Calculated properties

- C4H5BrIN3 (No. 2): rev-vdW-DF2 volume 14 Å³ per atom
- Zn3STe2 (No. 1): PBEsol volume 22 Å³ per atom